Computed values

[a mean-field microkinetic model on optB88-vdW//rev-vdW-DF2 (worse than guessing on published processes)] Ir thermal ALD (Ir(EtCp)(CHD)/purge/(CH3)3CNH2/purge) on Ir(111), doses: 10 Pa for 2 s then 100 Pa for 10 s, with 5 s purges, chd: 1,3-cyclohexadiene (remark: this model missed its lab check; the model has no sink for the precursor's carbon, so any that stays limits growth; no growth of Ir, with solid C favoured; that may be false, as this functional puts deposition too far uphill; not yet steady): net Ir atom uptake per ALD cycle at 100 °C = 0.00 atoms/nm²